HSE06 run on intermetallic Sr2CaAu (space group Pnma), (110) facet, 9.4 Å thick film finished: density of states within about 0.2 eV of the Fermi level = 0.699 states/eV per atom
LDA run on η-Ni3Ti (space group P63/mmc), (0001) facet, 10.3 Å thick film finished: density of states within about 0.2 eV of the Fermi level = 0.930 states/eV per atom
r2SCAN+SOC run on V2CuGa (space group P21/m), (001) surface, 8.3 Å film finished: density of states within about 0.2 eV of the Fermi level = 0.797 states/eV per atom
LDA run on HfNiSi2 (space group P4/nmm) finished: density of states within about 0.2 eV of the Fermi level = 0.584 states/eV per atom
PBEsol run on Au3InSbBi (space group P21/m), (010) facet, 4.1 Å thick film finished: density of states within about 0.2 eV of the Fermi level = 0.429 states/eV per atom
HISS run on Nb2Ti2CN3 (space group P4/mmm), (110) facet, 10.8 Å thick film finished: density of states within about 0.2 eV of the Fermi level = 0.300 states/eV per atom
HSE06 run on ZrNiSi (space group P4/nmm) finished: density of states within about 0.2 eV of the Fermi level = 0.385 states/eV per atom
HSE06 run on intermetallic Pt8PdAl2 (space group C2/m), (100) facet, 13.3 Å thick film finished: density of states within about 0.2 eV of the Fermi level = 0.447 states/eV per atom
r2SCAN+rVV10 run on W2NbS3Te3 (space group Cm) finished: density of states within about 0.2 eV of the Fermi level = 0.369 states/eV per atom
r2SCAN+SOC run on intermetallic Y4AuAl3 (space group P4/mmm), (110) facet, 10.1 Å thick film finished: density of states within about 0.2 eV of the Fermi level = 0.606 states/eV per atom
HSE06 run on scandium nickel arsenide (ScNi4As2) (space group P42/mnm), (001) facet, 5.6 Å thick film finished: density of states within about 0.2 eV of the Fermi level = 0.548 states/eV per atom
r²SCAN run on In3Te (space group Pnma), (001) surface, 6.5 Å film finished: density of states within about 0.2 eV of the Fermi level = 0.360 states/eV per atom
HSE06 run on intermetallic Sc2PdAu (space group P4/mmm), (110) facet, 9.4 Å thick film (remark: doubtful) finished: density of states within about 0.2 eV of the Fermi level = 0.600 states/eV per atom
r2SCAN+SOC run on NbMo (space group P4/nmm), (100) surface, 6.8 Å film finished: density of states within about 0.2 eV of the Fermi level = 1.033 states/eV per atom
r²SCAN run on intermetallic Sr2PdGa3 (space group P-6m2) finished: density of states within about 0.2 eV of the Fermi level = 0.615 states/eV per atom
r²SCAN run on Pd5Ag (space group P4/mmm) finished: density of states within about 0.2 eV of the Fermi level = 1.594 states/eV per atom